Simulation summary

Q: What does r2SCAN+rVV10 give for LaPtTe in C2/m?
A: The field gradient Vzz (La) is 5.52 ×10²¹ V/m², the field gradient's asymmetry (La) is 0.59, the quadrupole coupling size (La) is 27.5 MHz, the highest NQR line (La) is 5.68 MHz, the field gradient Vzz (Te) is -16.6 ×10²¹ V/m² and the field gradient's asymmetry (Te) is 0.84.

Task: estimate the r2SCAN+U+rVV10 result for RbCo2MnBr8 in R-3.
Answer: net moment 0.2 μB per atom

Q: What does r2SCAN+rVV10 shifted to the HSE06 gap give for orthorhombic BaLa2Se4 in Pnma?
A: The refractive index at long wavelengths is 2.51, the electronic permittivity is 6.30, the refractive index at 589 nm is 2.71, the birefringence at long wavelengths is 0.008, the birefringence at 589 nm is 0.003 and the onset of direct absorption at 1 per μm is 2.80 eV.

Q: What does r2SCAN+rVV10 give for monoclinic Y6AsTe5 in C2/m?
A: The electrons per atom (filled shells, Y 4d) is 2.2, the electrons per atom (filled shells, As 4s) is 1.5, the band centre from the Fermi level (filled shells, As 4s) is -11.68 eV, the electrons per atom (filled shells, As 4p) is 3.8, the band centre from the Fermi level (filled shells, As 4p) is -3.63 eV and the electrons per atom (filled shells, Te 5s) is 1.6.

Task: estimate the HSE06 result for rhombohedral GaNbF6 in R-3.
Answer: calculated least direct gap 4.26 eV and calculated band gap with spin-orbit coupling 4.24 eV

Q: What does r2SCAN give for orthorhombic LiYbAs in Pnma?
A: The plasma frequency is 0.61 eV, the rms Fermi velocity is 1.51 ×10⁵ m/s, the resistivity times mean free path is 268 ×10⁻¹⁶ Ω m², the lowest plasma frequency is 0.42 eV, the highest plasma frequency is 0.84 eV and the resistivity times mean free path along best axis is 167 ×10⁻¹⁶ Ω m².

Q: What does HSE06 give for hexagonal FrAmO2 in P63/mmc?
A: The calculated band gap is 1.8 eV.

Task: estimate the r2SCAN result for monoclinic AgBi2TeO8 in C2/m.
Answer: mean Bader basin volume (Ag) 15.5 Å³, mean Bader basin volume (Bi) 16.0 Å³, mean Bader basin volume (Te) 8.9 Å³ and mean Bader basin volume (O) 13.8 Å³